Relaxed structures from a DFT study of Pd on Si's site at the 90° Shockley partial in Si (Fd-3m)

They can include metastable forms and reference structures, such as a clean host or a free molecule. Learned potentials proposed many of the starting structures, and made any amorphous part.

The defect in the dipole's cell (PdSi575), relaxed in r2SCAN:
576
Lattice="18.8602 -18.9094 0.0129 21.0645 18.9094 -0.0214 0 0 15.3992" pbc="T T T"
Si 19.64 -16.148 0.029
Si 21.829 -15.345 0.025
Si 15.065 -13.003 0.023
Si 21.74 -12.987 0.016
Si 17.287 -12.205 0.022
Si 23.926 -12.155 0.011
Si 10.55 -9.872 0.021
Si 17.26 -9.839 0.015
Si 23.904 -9.812 0.004
Si 19.486 -9.052 0.011
Si 19.519 -6.691 0.008
Si 8.259 -5.886 0.014
Si 15.07 -5.896 0.005
Si 21.748 -5.901 0.002
Si 28.354 -5.904 0
Si 34.781 -3.607 0.014
Si 8.184 -3.512 0.003
Si 15.169 -3.529 0.002
Si 21.858 -3.541 0
Si 3.677 -2.759 0.027
Si 17.443 -2.754 0
Si 17.744 -0.405 0.009
Si 36.639 -0.418 0.022
Si 34.376 0.344 0.03
Si 1.081 0.398 0.045
Si 20.264 2.748 0.001
Si 33.998 2.701 0.035
Si 7.34 2.792 0.003
Si 13.745 2.897 0.014
Si 29.345 3.399 0.049
Si 22.515 3.541 0.001
Si 36.213 3.541 0.016
Si 15.954 3.61 0.003
Si 29.371 5.805 0.025
Si 16.014 5.946 0.006
Si 22.62 5.9 0.001
Si 31.611 6.634 0.009
Si 18.225 6.713 0
Si 24.865 6.672 0.005
Si 24.894 9.04 0.004
Si 18.246 9.06 0.005
Si 13.842 9.842 0.019
Si 27.13 9.821 0.016
Si 20.454 9.85 0
Si 13.811 12.179 0.049
Si 20.419 12.206 0.002
Si 27.104 12.198 0.005
Si 16.004 12.963 0.003
Si 22.629 12.994 0
Si 22.533 15.353 0.003
Si 18.086 16.135 0.01
Si 30.58 -2.658 0.052
Si 3.347 -0.399 0.09
Si 7.63 0.428 0.076
Si 13.349 0.615 0.261
Pd 31.356 -0.453 0.588
Si 11.136 0.618 1.255
Si 11.719 -3.425 1.807
Si 23.34 0.385 1.848
Si 10.579 2.87 1.759
Si 18.423 -12.987 1.944
Si 25.026 -12.955 1.922
Si 13.903 -12.249 1.948
Si 20.63 -12.196 1.938
Si 13.896 -9.859 1.935
Si 20.599 -9.84 1.932
Si 27.189 -9.809 1.899
Si 16.135 -9.059 1.942
Si 29.406 -9.078 1.916
Si 9.432 -9.046 1.947
Si 22.807 -9.04 1.93
Si 29.401 -6.753 1.915
Si 16.168 -6.683 1.941
Si 22.838 -6.69 1.925
Si 9.435 -6.64 1.933
Si 18.415 -5.904 1.934
Si 25.055 -5.908 1.915
Si 11.686 -5.825 1.871
Si 25.152 -3.559 1.911
Si 18.521 -3.54 1.935
Si 27.374 -2.799 1.93
Si 14.057 -2.7 1.906
Si 20.774 -2.75 1.921
Si 27.76 -0.467 1.853
Si 21.061 -0.4 1.904
Si 37.699 0.405 1.934
Si 23.629 2.735 1.911
Si 4.076 2.762 1.939
Si 16.967 2.759 1.932
Si 19.195 3.548 1.927
Si 25.925 3.479 1.908
Si 6.227 3.611 1.907
Si 12.712 3.734 1.918
Si 32.73 5.808 1.936
Si 19.297 5.903 1.925
Si 25.994 5.857 1.917
Si 12.734 6.041 1.926
Si 14.947 6.748 1.929
Si 21.522 6.697 1.924
Si 8.344 6.775 1.858
Si 28.27 9.018 1.939
Si 14.948 9.078 1.937
Si 21.555 9.057 1.926
Si 23.781 9.843 1.926
Si 17.15 9.853 1.928
Si 17.112 12.197 1.931
Si 23.754 12.209 1.928
Si 19.305 12.991 1.928
Si 25.979 13.005 1.93
Si 19.206 15.341 1.928
Si 21.392 16.144 1.925
Si 21.074 18.503 1.935
Si 16.32 -16.144 1.955
Si 18.522 -15.344 1.953
Si 31.569 -5.924 1.979
Si 31.531 -3.561 2.015
Si 4.833 -3.537 1.955
Si 33.74 -2.857 1.978
Si 7.056 -2.707 1.96
Si 33.319 -0.563 1.954
Si 14.53 -0.372 2.006
Si 4.478 0.415 2.009
Si 16.748 0.404 1.955
Si 30.445 2.592 2.007
Si 32.754 3.399 1.953
Si 28.257 6.614 1.958
Si 6.791 -0.34 2.111
Si 30.012 0.233 2.371
Si 11.233 -0.341 3.463
Si 26.59 0.347 3.726
Si 9.468 3.687 3.694
Si 26.09 -9.066 3.833
Si 26.096 -6.739 3.841
Si 12.792 -6.631 3.827
Si 28.311 -6.035 3.844
Si 21.751 -5.901 3.848
Si 28.336 -3.729 3.849
Si 21.857 -3.545 3.84
Si 24.088 -2.758 3.83
Si 10.658 -2.648 3.755
Si 24.347 -0.408 3.792
Si 36.633 -0.409 3.847
Si 34.364 0.379 3.818
Si 20.275 2.749 3.847
Si 13.685 2.785 3.824
Si 22.527 3.538 3.835
Si 22.63 5.902 3.842
Si 9.45 6.012 3.76
Si 18.207 6.691 3.848
Si 24.878 6.678 3.837
Si 11.642 6.781 3.845
Si 18.235 9.042 3.848
Si 11.636 9.103 3.847
Si 24.911 9.055 3.844
Si 27.146 12.248 3.849
Si 22.517 15.342 3.849
Si 19.646 -16.145 3.879
Si 21.832 -15.342 3.875
Si 15.075 -12.999 3.869
Si 21.734 -12.99 3.864
Si 17.296 -12.205 3.868
Si 23.927 -12.192 3.856
Si 10.548 -9.872 3.869
Si 17.267 -9.842 3.862
Si 23.891 -9.849 3.852
Si 19.492 -9.055 3.857
Si 12.777 -9.031 3.851
Si 19.525 -6.695 3.853
Si 15.054 -5.868 3.863
Si 8.322 -5.806 3.867
Si 34.818 -3.617 3.9
Si 15.128 -3.491 3.867
Si 8.309 -3.39 3.857
Si 3.654 -2.767 3.87
Si 17.422 -2.74 3.861
Si 3.331 -0.406 3.878
Si 17.726 -0.39 3.914
Si 1.097 0.404 3.86
Si 13.431 0.427 3.898
Si 19.999 0.397 3.858
Si 27.009 2.68 3.86
Si 34.008 2.729 3.864
Si 7.295 2.894 3.858
Si 36.227 3.548 3.856
Si 15.901 3.558 3.851
Si 29.37 5.794 3.904
Si 15.991 5.911 3.852
Si 31.612 6.634 3.864
Si 20.444 9.839 3.851
Si 13.845 9.851 3.856
Si 27.151 9.854 3.853
Si 13.823 12.185 3.871
Si 20.411 12.194 3.852
Si 16.019 12.956 3.869
Si 22.619 12.985 3.85
Si 18.109 16.145 3.857
Si 30.465 -2.851 4.01
Si 29.351 3.378 3.958
Si 7.702 0.604 4.127
Si 29.924 -0.613 4.599
Si 9.906 0.608 5.126
Si 27.698 -0.614 5.529
Si 10.445 2.853 5.627
Si 11.709 -3.434 5.74
Si 23.321 0.4 5.735
Si 8.356 6.749 5.711
Si 16.309 -16.15 5.808
Si 18.515 -15.352 5.806
Si 18.417 -12.994 5.797
Si 25.023 -12.944 5.795
Si 13.944 -12.202 5.793
Si 20.625 -12.205 5.792
Si 13.917 -9.827 5.776
Si 20.589 -9.849 5.786
Si 27.194 -9.827 5.754
Si 22.796 -9.058 5.776
Si 29.4 -9.063 5.786
Si 9.429 -9.049 5.794
Si 16.152 -9.045 5.784
Si 16.182 -6.678 5.778
Si 22.817 -6.712 5.775
Si 29.4 -6.741 5.79
Si 9.433 -6.647 5.79
Si 31.604 -5.996 5.828
Si 18.427 -5.902 5.777
Si 25.028 -5.942 5.766
Si 11.68 -5.832 5.766
Si 4.817 -3.554 5.786
Si 25.09 -3.607 5.765
Si 18.534 -3.543 5.772
Si 27.299 -2.897 5.753
Si 33.714 -2.794 5.802
Si 7.026 -2.71 5.775
Si 14.017 -2.693 5.816
Si 20.786 -2.749 5.766
Si 21.077 -0.4 5.769
Si 33.454 -0.429 5.786
Si 4.314 0.407 5.831
Si 16.591 0.411 5.838
Si 37.735 0.404 5.761
Si 23.608 2.75 5.766
Si 4.078 2.772 5.789
Si 16.954 2.754 5.779
Si 19.19 3.541 5.769
Si 25.884 3.518 5.761
Si 32.865 3.517 5.81
Si 6.235 3.63 5.802
Si 12.659 3.587 5.75
Si 12.702 5.933 5.755
Si 19.295 5.9 5.772
Si 25.976 5.885 5.77
Si 32.788 5.887 5.788
Si 28.234 6.649 5.797
Si 14.912 6.709 5.772
Si 21.524 6.687 5.768
Si 21.555 9.048 5.772
Si 28.261 9.039 5.782
Si 14.93 9.052 5.779
Si 17.144 9.816 5.776
Si 23.781 9.831 5.771
Si 17.12 12.155 5.778
Si 23.75 12.197 5.771
Si 19.306 12.985 5.777
Si 25.971 12.99 5.773
Si 19.218 15.342 5.78
Si 21.406 16.145 5.78
Si 21.126 18.511 5.776
Si 31.585 -3.675 5.873
Si 6.525 -0.374 5.887
Si 14.267 -0.332 5.943
Si 30.647 2.674 5.892
Si 31.271 0.377 6.2
Si 9.811 -0.372 7.312
Si 26.742 0.335 7.512
Si 10.407 -2.681 7.598
Si 24.434 -0.409 7.621
Si 9.464 3.675 7.587
Si 9.441 5.998 7.638
Si 19.644 -16.149 7.732
Si 21.831 -15.347 7.727
Si 15.073 -12.995 7.725
Si 21.739 -12.99 7.717
Si 17.294 -12.201 7.723
Si 23.923 -12.161 7.712
Si 10.549 -9.864 7.722
Si 17.262 -9.835 7.715
Si 23.898 -9.819 7.705
Si 12.785 -9.051 7.702
Si 19.487 -9.051 7.711
Si 26.106 -9.039 7.679
Si 12.814 -6.666 7.677
Si 19.518 -6.69 7.708
Si 26.127 -6.699 7.69
Si 8.258 -5.885 7.714
Si 15.07 -5.894 7.705
Si 21.745 -5.901 7.7
Si 28.339 -5.934 7.709
Si 28.384 -3.589 7.712
Si 34.813 -3.636 7.699
Si 8.183 -3.511 7.703
Si 15.169 -3.528 7.701
Si 21.849 -3.542 7.698
Si 3.68 -2.76 7.729
Si 17.443 -2.753 7.698
Si 24.082 -2.753 7.684
Si 17.744 -0.403 7.703
Si 36.733 -0.412 7.701
Si 19.986 0.399 7.677
Si 34.524 0.369 7.68
Si 20.262 2.749 7.697
Si 27.02 2.692 7.656
Si 34.021 2.706 7.737
Si 7.338 2.79 7.703
Si 13.745 2.898 7.712
Si 29.33 3.435 7.736
Si 22.513 3.542 7.692
Si 15.953 3.613 7.7
Si 36.229 3.55 7.722
Si 29.361 5.829 7.717
Si 22.618 5.9 7.697
Si 16.012 5.951 7.7
Si 31.608 6.644 7.708
Si 11.646 6.739 7.677
Si 18.227 6.71 7.7
Si 24.864 6.674 7.698
Si 24.892 9.041 7.701
Si 11.643 9.061 7.681
Si 18.247 9.056 7.704
Si 13.85 9.823 7.713
Si 20.456 9.847 7.699
Si 27.13 9.82 7.712
Si 13.83 12.152 7.74
Si 20.421 12.203 7.702
Si 27.103 12.198 7.703
Si 16.022 12.938 7.694
Si 22.631 12.991 7.701
Si 22.537 15.35 7.704
Si 18.108 16.133 7.704
Si 30.599 -2.857 7.827
Si 3.355 -0.4 7.797
Si 1.095 0.398 7.76
Si 7.626 0.427 7.777
Si 13.351 0.615 7.96
Si 31.152 -0.621 8.355
Si 11.137 0.617 8.954
Si 33.33 -0.614 9.424
Si 11.72 -3.424 9.507
Si 27.577 -0.429 9.54
Si 23.306 0.392 9.548
Si 10.579 2.869 9.459
Si 18.422 -12.989 9.646
Si 25.023 -12.961 9.622
Si 13.895 -12.257 9.646
Si 20.629 -12.198 9.64
Si 13.891 -9.864 9.635
Si 20.596 -9.842 9.633
Si 27.185 -9.823 9.6
Si 16.131 -9.063 9.642
Si 29.403 -9.101 9.616
Si 9.43 -9.044 9.648
Si 22.803 -9.043 9.63
Si 29.397 -6.784 9.617
Si 16.165 -6.686 9.641
Si 22.83 -6.693 9.624
Si 9.434 -6.639 9.634
Si 18.412 -5.906 9.634
Si 25.045 -5.911 9.613
Si 11.686 -5.824 9.572
Si 25.132 -3.56 9.611
Si 18.516 -3.542 9.634
Si 33.749 -2.905 9.639
Si 20.766 -2.751 9.62
Si 27.347 -2.789 9.632
Si 14.058 -2.699 9.606
Si 21.04 -0.398 9.603
Si 23.616 2.74 9.608
Si 4.075 2.759 9.642
Si 16.969 2.762 9.63
Si 32.729 3.381 9.645
Si 19.197 3.547 9.628
Si 25.908 3.491 9.602
Si 6.226 3.606 9.608
Si 12.713 3.732 9.618
Si 32.718 5.797 9.63
Si 19.298 5.903 9.627
Si 25.986 5.867 9.615
Si 12.735 6.039 9.626
Si 14.949 6.744 9.63
Si 21.524 6.695 9.625
Si 8.341 6.765 9.559
Si 28.266 9.024 9.639
Si 14.952 9.072 9.64
Si 21.555 9.055 9.628
Si 17.153 9.847 9.629
Si 23.781 9.841 9.627
Si 17.118 12.189 9.633
Si 23.754 12.207 9.63
Si 19.309 12.987 9.629
Si 25.979 13.002 9.631
Si 19.211 15.338 9.629
Si 21.396 16.141 9.628
Si 21.079 18.5 9.65
Si 16.323 -16.149 9.66
Si 18.524 -15.346 9.657
Si 31.593 -6.029 9.699
Si 31.579 -3.711 9.746
Si 4.832 -3.539 9.658
Si 7.055 -2.708 9.662
Si 14.535 -0.37 9.706
Si 4.476 0.412 9.719
Si 16.754 0.405 9.654
Si 37.707 0.401 9.652
Si 30.374 2.649 9.719
Si 28.248 6.624 9.657
Si 6.79 -0.341 9.816
Si 29.768 0.347 9.928
Si 11.236 -0.34 11.163
Si 34.235 0.326 11.445
Si 26.495 0.373 11.44
Si 9.469 3.684 11.395
Si 26.084 -9.075 11.531
Si 26.084 -6.749 11.537
Si 12.791 -6.634 11.527
Si 28.298 -6.052 11.535
Si 21.742 -5.905 11.548
Si 28.317 -3.749 11.533
Si 21.843 -3.55 11.54
Si 24.068 -2.758 11.53
Si 10.659 -2.648 11.455
Si 24.283 -0.404 11.505
Si 36.551 -0.421 11.519
Si 33.976 2.692 11.547
Si 13.687 2.786 11.525
Si 22.527 3.538 11.541
Si 22.63 5.902 11.545
Si 9.45 6.009 11.461
Si 24.878 6.678 11.543
Si 11.643 6.775 11.547
Si 24.911 9.054 11.547
Si 19.643 -16.149 11.583
Si 21.829 -15.345 11.578
Si 15.059 -13.018 11.567
Si 21.731 -12.994 11.565
Si 17.283 -12.217 11.568
Si 23.923 -12.197 11.557
Si 10.546 -9.878 11.569
Si 17.26 -9.851 11.561
Si 23.886 -9.854 11.551
Si 19.485 -9.062 11.558
Si 12.773 -9.036 11.551
Si 19.518 -6.701 11.553
Si 15.053 -5.87 11.564
Si 8.322 -5.806 11.568
Si 34.814 -3.616 11.59
Si 15.128 -3.492 11.568
Si 8.31 -3.39 11.559
Si 3.651 -2.769 11.574
Si 17.422 -2.74 11.562
Si 3.323 -0.408 11.589
Si 17.727 -0.39 11.618
Si 1.084 0.399 11.579
Si 13.434 0.427 11.598
Si 20.002 0.397 11.569
Si 20.275 2.748 11.551
Si 26.975 2.696 11.56
Si 7.296 2.892 11.559
Si 36.201 3.525 11.551
Si 15.904 3.558 11.553
Si 29.352 5.809 11.613
Si 15.992 5.911 11.555
Si 31.603 6.624 11.562
Si 18.208 6.692 11.551
Si 18.234 9.043 11.554
Si 11.637 9.094 11.551
Si 13.853 9.823 11.573
Si 20.444 9.838 11.554
Si 27.151 9.852 11.558
Si 13.836 12.148 11.602
Si 20.409 12.195 11.556
Si 27.146 12.246 11.551
Si 16.018 12.954 11.566
Si 22.617 12.984 11.553
Si 22.514 15.341 11.555
Si 18.103 16.144 11.552
Si 30.457 -2.906 11.658
Si 29.309 3.408 11.671
Si 7.705 0.602 11.828
Si 29.855 -0.661 12.062
Si 9.91 0.608 12.826
Si 27.689 -0.62 13.164
Si 10.447 2.853 13.328
Si 11.71 -3.435 13.44
Si 27.285 -2.897 13.431
Si 8.356 6.75 13.411
Si 16.29 -16.159 13.503
Si 18.5 -15.361 13.504
Si 18.409 -13.001 13.496
Si 25.023 -12.944 13.495
Si 13.925 -12.226 13.491
Si 20.618 -12.21 13.491
Si 20.585 -9.854 13.486
Si 13.907 -9.844 13.475
Si 27.193 -9.826 13.453
Si 9.429 -9.053 13.494
Si 16.144 -9.055 13.483
Si 22.793 -9.061 13.476
Si 29.398 -9.063 13.485
Si 16.177 -6.685 13.478
Si 22.814 -6.715 13.474
Si 29.393 -6.74 13.484
Si 9.433 -6.65 13.489
Si 31.59 -5.986 13.532
Si 18.423 -5.907 13.478
Si 25.023 -5.943 13.462
Si 11.68 -5.833 13.465
Si 4.817 -3.555 13.487
Si 25.08 -3.609 13.457
Si 18.532 -3.547 13.475
Si 20.784 -2.751 13.472
Si 33.69 -2.806 13.486
Si 7.026 -2.71 13.475
Si 14.018 -2.694 13.517
Si 33.349 -0.459 13.474
Si 21.077 -0.402 13.487
Si 4.318 0.407 13.532
Si 16.592 0.41 13.542
Si 23.322 0.398 13.47
Si 37.645 0.386 13.461
Si 23.606 2.748 13.476
Si 4.079 2.772 13.489
Si 16.956 2.753 13.481
Si 19.192 3.54 13.473
Si 25.881 3.516 13.479
Si 32.826 3.462 13.5
Si 6.236 3.63 13.502
Si 12.66 3.587 13.452
Si 32.765 5.848 13.483
Si 12.703 5.933 13.458
Si 19.296 5.899 13.475
Si 25.976 5.883 13.479
Si 28.234 6.649 13.513
Si 14.914 6.703 13.481
Si 21.524 6.687 13.471
Si 14.932 9.044 13.496
Si 21.555 9.048 13.475
Si 28.26 9.038 13.49
Si 17.14 9.826 13.481
Si 23.781 9.831 13.474
Si 17.11 12.17 13.486
Si 23.75 12.196 13.473
Si 19.298 12.991 13.48
Si 25.971 12.989 13.475
Si 19.204 15.348 13.484
Si 21.394 16.146 13.482
Si 21.07 18.507 13.478
Si 31.549 -3.656 13.567
Si 6.527 -0.375 13.588
Si 14.268 -0.332 13.645
Si 30.591 2.608 13.582
Si 31.101 0.241 13.734
Si 9.814 -0.373 15.011
Si 26.842 0.307 15.229
Si 10.407 -2.682 15.298
Si 24.494 -0.415 15.333
Si 9.465 3.678 15.286
Si 9.441 6.002 15.338
Si 12.784 -9.056 15.401
Si 26.112 -9.024 15.377
Si 12.814 -6.669 15.376
Si 26.138 -6.68 15.385
Si 28.411 -3.544 15.382
Si 24.095 -2.753 15.387
Si 19.985 0.398 15.389
Si 27.037 2.673 15.363
Si 11.645 6.746 15.378
Si 11.641 9.069 15.383
